Simulation summary

isolated Cu adatom on Cu(100) with 0.25 ML of Sb substituted into the surface layer
functional: r²SCAN+rVV10
remark: the added element's arrangement is assumed
d$_{TS}$(ad–Cu), shortest, lowest-barrier hop: 2.27 Å
elevation above the unadsorbed surface's outermost atom at the activated state of the easiest hop: 1.41 Å
q$_{Bader}$(TS), lowest-barrier hop: 0.08 e
absolute Hirshfeld spin moment of the adatom at the saddle point of the easiest hop: 0.00 μB